Calculated properties

Formula & Case & Functional & Mean bond length from Ta to the ligand's phenolic O [Å] & Average Ta–OH bond length [angstrom] & Mean Ta–O(water) bond distance [angstrom] & Number of hydrogen bonds accepted from the solute by outer-shell water molecules & H-bond count with outer waters (solute as acceptor) \\
\hline
[Ta(C6H4O2)(OH)3(H2O)](aq) & octahedral, singlet, ligand bound by 2 phenolic O; ligand, in any protonation state: catecholate & B3LYP-D4/C-PCM with 12 explicit outer waters & 2.042 & 1.932 & 2.241 & 4 & 5 \\
aqueous [Ta(C6H4O2)2(OH)(H2O)2] & pentagonal bipyramidal, singlet, ligand bound by 4 phenolic O; ligand, in any protonation state: catecholate & B3LYP-D4/C-PCM with 12 explicit outer waters & 2.067 & 1.934 & 2.172 & 5 & 4 \\